Simulation summary

Formula	Case	Method	Δ‡S at 298 K and 1 bar (singlet PES, referenced to separated reactants) [J/(mol K)]	ZPVE term in the enthalpy barrier for the singlet channel with respect to infinitely separated reactants [kJ/mol]
the gas-phase reaction Hf(CH3O)(MeCp)2(CH3) + C6H5OH → Hf(OC6H5)(CH3O)(MeCp)2 + CH4	second reactant: a molecular model of a phenolic hydroxyl; surface modeled: an oxidised carbon mask, or a resist	ωB97X-D3(BJ)	-202.8	-4.8